Calculated properties

According to r²SCAN, Zn2Au2MgSc(10-10) (P-3m1) (terminated by a half layer of AuZn over AuZn) has a work function of 4.32 eV.

At the r²SCAN+rVV10 level, the (10-11) surface of Ba5Bi3 (P63/mcm) (ending in Bi over half a plane of Ba and Ba) shows a work function of 2.67 eV.

At the r²SCAN level, Heusler InNi2Sc(111) (terminated by a half layer of Ni over In) shows a work function of 4.28 eV.

According to r²SCAN, Al10Co2Y(001) (Cmcm) (terminated by Al over Al and Co2Al2) has a work function of 4.32 eV.

At the r²SCAN level, Al13Mn4Si4(100) (F-43m) (terminated by 2 Si over 2 Mn) shows a work function of 4.69 eV.

At the r²SCAN level, the (10-10) surface of TbPt2Sn (P63/mmc) (ending in 2 Sn over TbPt2) shows a work function of 4.41 eV.

At the r²SCAN level, InTiZr2N(100) (P4/mmm) (terminated by ZrTiN over ZrIn) shows a work function of 3.55 eV.

According to r²SCAN, D022 Al3Hf(101) (terminated by Al over Hf) has a work function of 4.40 eV.

According to r²SCAN, tetragonal Ni3La4O10(101) (terminated by O over NiO, O and La) has a work function of 4.22 eV.

According to r²SCAN, Sn2Nb(001) (Fddd) (terminated by a half layer of Sn over Sn) has a work function of 4.34 eV.

At the r²SCAN level, CuFeSb(100) (P4/nmm) (terminated by a half layer of CuFeSb over CuFeSb) shows a work function of 4.42 eV.

According to r²SCAN+rVV10, La4GeBiTe2(10-1) (P2/m) (terminated by La over BiTe) has a work function of 3.24 eV.

At the r²SCAN level, Al7Ba2Si(001) (P-4m2) (terminated by a half layer of Ba over Al and 2 Al) shows a work function of 2.51 eV.

At the r²SCAN level, In3Gd(100) (Pm-3m) (terminated by GdIn over 2 In) shows a work function of 3.30 eV.

At the r²SCAN level, Al7Au3Dy(0001) (R-3c) (terminated by a half layer of Dy over 3 Al) shows a work function of 3.98 eV.

At the r²SCAN level, Y5Ge3(10-11) (P63/mcm) (terminated by Ge over Y) shows a work function of 3.16 eV.

At the r²SCAN level, Cr5B3(101) (I4/mcm) (terminated by Cr over B and Cr) shows a work function of 4.45 eV. In experiments on Cr5B3 (I4/mcm), the work function is 2.74 eV (298 K).

According to r²SCAN, Mn3Sr4Ge3O15(0001) (P63/m) (terminated by Mn2O4 (out of Mn3O6) over Sr4Ge3O9) has a work function of 5.08 eV.

According to r²SCAN+rVV10, anti-Th3P4-type Bi3Tb4(110) (terminated by a half layer of Tb over Bi) has a work function of 3.12 eV.

According to r²SCAN, beta-V2N(0001) (P-31m) (terminated by a half layer of N over 3 V) has a work function of 4.88 eV.

According to r²SCAN, CaSi3(100) (I4/mmm) (terminated by 4 Si over Si) has a work function of 4.04 eV.

According to r²SCAN, Rh3NdSi2(010) (Imma) (terminated by Si over 2 Rh) has a work function of 4.81 eV.

At the r²SCAN level, Co4TiMg(111) (F-43m) (terminated by Mg over Co) shows a work function of 3.94 eV.

According to r²SCAN+rVV10, InTe2Se(001) (P21/m) (terminated by Te over Te and In) has a work function of 4.83 eV.

According to r²SCAN, ordered Hf0.5Zr0.5Au2(001) (P4/mmm) (terminated by Au over Hf) has a work function of 5.20 eV.

According to r²SCAN, Ni3Sn-type InTi3(10-11) (terminated by 2 Ti over TiIn) has a work function of 3.56 eV.

At the r²SCAN level, SnIr2U2(100) (P4/mbm) (terminated by a half layer of Sn over Ir) shows a work function of 4.08 eV.

According to r²SCAN, the (001) surface of MnCoGa (I4mm) (ending in Ga over Co) has a work function of 4.12 eV.

According to r²SCAN, RhNiP(100) (P4/nmm) (terminated by RhNiP over RhNiP) has a work function of 4.98 eV.

At the r²SCAN+rVV10 level, the (010) surface of Y6GaTe5 (C2/m) (ending in Te over Te and 2 Y) shows a work function of 2.97 eV.

According to r²SCAN, In4AgPd3Ba2(001) (P-4m2) (terminated by Ba over In) has a work function of 1.84 eV.

At the r²SCAN level, Al8Mn4Sc(101) (I4/mmm) (terminated by Al over Al and Mn2Al2) shows a work function of 4.39 eV.